Calculated properties

According to PBE, monoclinic AlScGaInO6 (Cm, monoclinic) has an average bond length from Al to its 4 closest atoms of 1.838 Å and an average bond length from Sc to its 4 closest atoms of 1.959 Å.